First-principles data

At the r2SCAN+rVV10 level, a surface W atom (bonded to 2 O and 10 W, and to Cl of the adsorbate; 1.1 Å below the adsorbate-free surface's top heavy atom) beside the adsorbed product of the step MoO2Cl2 → MoO2Cl* + Cl* on half-monolayer (2×1) phase of O in triply coordinated sites on W(110) (coverage 0.88 per nm²) (remark: the product may have lower forms) shows a shortest bond length W-O of 2.05 Å, a longest bond length W-O of 2.09 Å, a shortest bond length W-W of 2.69 Å, a longest bond length W-W of 3.18 Å and a bond length W-Cl (to the adsorbate) of 2.59 Å.